Compound	System	Theory	Remark	Result
a-InGaZnO$_4$ model prepared by cooling at 3 K/ps	In atom (bonded to 5 O; 2.72 Å from the defect) at an O vacancy (charge 0; the missing O was bonded to 3 In and 1 Zn; nearest metals In at 1.4 Å, In at 2.0 Å, In at 2.7 Å, Zn at 2.7 Å and Ga at 3.1 Å)	DFT-r2SCAN	such values missed their lab check, which had only other elements; a learned potential made the glass; it may ionize in a larger cell	QCC C_Q for In-115 195 MHz; asymmetry parameter η of the electric field gradient tensor 0.10
In-Ga-O in the amorphous phase (In:Ga at. ratio 3:1)	In atom (bonded to 5 O; 3.75 Å from the defect) at an O vacancy holding one H (charge +1; as H on metal; the missing O was bonded to 2 In and 1 Ga; nearest metals Ga at 1.8 Å, In at 2.6 Å, In at 2.6 Å, Ga at 2.9 Å and In at 3.6 Å)	HSE06 on r2SCAN geometries	such values missed their lab check, which had only other elements; a learned potential made the glass; the sign means little, as η is near 1	QCC C_Q for In-115 346 MHz